| compound | symmetry | case | method | result |
|---|---|---|---|---|
| rhombohedral Cd2WGeO6 | R3, no. 146 | - | GGA-PBEsol | hole effective mass (harmonic mean over directions) 1.421 m_0 |
| cubic PbTi2SnO6 | Fm-3m, no. 225 | - | GGA-PBEsol | hole effective mass (harmonic mean over directions) 0.380 m_0 |
| trigonal Cd2HgS3 | P3m1, no. 156 | -1% (0001) biaxial strain | GGA-PBE | hole effective mass (harmonic mean over directions) 0.153 m_0; strain-induced change in total energy 1.818 meV/atom; avg. in-plane stress (+ = tension) -0.953 GPa |
| Cd3In2GeO8 | Cm | -3% uniaxial strain along [100], other dimensions held | GGA-PBE | hole effective mass (harmonic mean over directions) 3.569 m_0 |